## Al2TiLa3O9 (P4/mmm)
AM05+U results
near-Fermi-level density of states (DOS, window half-width ≈ 0.4 eV): 0.155 states/eV per atom
spin polarization near the Fermi level: 62.67 %
largest local spin magnetic moment μ_spin: 0.698 μB

## AsScSe2Te (R3m)
optB88-vdW results
hole conductivity effective mass (directional harmonic mean): 0.160 mₑ